First-principles data

rev-vdW-DF2 run on Co(iPr-amd)2 adsorbed on Si-terminated CoSi2(111) precovered with 4.0 I per nm², 1.49 nm² cell, iPr-amd: N,N'-diisopropylacetamidinate finished: longest Co–C bond in the adsorbed species = 2.37 Å, longest intra-adsorbate C-C bond length = 1.54 Å, longest Co–N bond in the adsorbed species = 1.91 Å, longest C–N bond in the adsorbed species = 1.46 Å